First-principles data

When an isolated W⁰–Re⁰ atom pair (lowest electronic state found, head-on collision, by centre-of-mass energy) is calculated with scalar-relativistic PBE0 (remark: not checked against measurements), the minimum internuclear distance at a collision energy of 300 eV is 0.979 Å, the minimum internuclear distance at a collision energy of 1000 eV is 0.758 Å and the minimum internuclear distance at a collision energy of 3000 eV is 0.578 Å. We ran DFT (PBEsol) on the band of the Si-O stretch of OH bonded to Si (mixed with the motion of the slab's own bonds; the 3rd highest in wavenumber of 3 such; 2 modes per cell) at the reacting site after the step O-SiHCl2* + H2O → O-SiHCl(OH)* + HCl (earlier: SiHCl3 binds at O-H and loses Cl as HCl) on a-SiO2 terminated by OH at an areal density of 4.1 nm⁻² (1.5 nm² cell) (remark: one small patch, and a learned potential made the glass; the product may have lower forms) and found that its ⟨d⟩ of the stretching bonds is 1.630 Å. We ran PBEsol on HSE06 geometries on the Va(C)–B(C) pair in 4H-silicon carbide (4H polytype, charge 0, spin 1/2, on the quasi-cubic site of C and the quasi-cubic site of C, about C1 symmetry, nucleus: C with 4 Si at 1.87 to 1.88 Å, 4.87 Å from the atom with the most spin) and found that its isotropic ¹³C hyperfine coupling constant is 19.4 MHz, its anisotropic ¹³C HFC A_aniso (A∥ = A_iso + 2A_aniso) is 3.30 MHz and its spin-up minus spin-down electron count in the atom's Voronoi cell is 0.036 electrons. When tetrakis(dimethylamido)zirconium adsorbed on a full inhibitor layer of acetic acid (bound by AcOH → C2H3O2* + ½ H2; 5.6 per nm²), less one molecule per cell, on bare TiN(100) surface (1.78 nm² cell) is calculated with transition-state theory on r2SCAN+rVV10 (remark: not checked against measurements; its electronic state is in doubt; with estimated vibrations), the Arrhenius desorption activation energy of the intact molecule at 250 °C is 1.11 eV, the log10 of the attempt frequency for molecular desorption in s⁻¹ at 250 °C is 19.0, the log10 of the molecular desorption rate constant in s⁻¹ at 150 °C is 5.7, the log10 of the molecular desorption rate constant in s⁻¹ at 250 °C is 8.3 and the log10 of the molecular desorption rate constant in s⁻¹ at 350 °C is 10.0.